DFT results

We ran DFT-r2SCAN on Ni12In2AlGa (I4/mmm) (-2.4% biaxial strain in the (001) plane) and found that its net magnetic moment μ is 0.2 μ_B/atom.
We ran DFT-r2SCAN on ZrRuCo4 (F-43m) (-1% biaxial strain in the (001) plane) and found that its net magnetic moment μ is 1.2 μ_B/atom.
We ran DFT-HSE06 on Sr2La2CoW2O12 (R-3m) and found that its net magnetic moment μ is 0.1 μ_B/atom.
We ran OFR2 on Fe13Sn3 (Pm-3m) and found that its net magnetic moment μ is 1.9 μ_B/atom.